Computed values

MoZr$_{2}$N$_{3}$ (P$\bar{3}$m1, #164), +2% biaxial strain parallel to (0001)
functional: PBEsol
cell length a: 3.244 angstrom
unit-cell parameter c: 7.435 angstrom
mass density: 7.851 g/cm^3
mean nearest-neighbour (NN) spacing: 2.231 angstrom
shortest center-to-vertex distance in the Mo coordination polyhedron: 2.206 angstrom
largest Mo–ligand distance in the first coordination shell: 2.206 angstrom

VLi$_{8}$O$_{5}$F (P6$_{3}$, #173)
functional: PBE+U
cell length a: 5.629 angstrom
unit-cell parameter c: 10.86 angstrom